[GGA-PBE] HfZrCoP in P-1, 2 + 2 superlattice: average distance between Hf and its 7 nearest neighbours = 2.732 Å
[GGA-PBEsol] ZrHf2PdSi4 in Pm, #6: average distance between Hf and its 7 nearest neighbours = 2.726 Å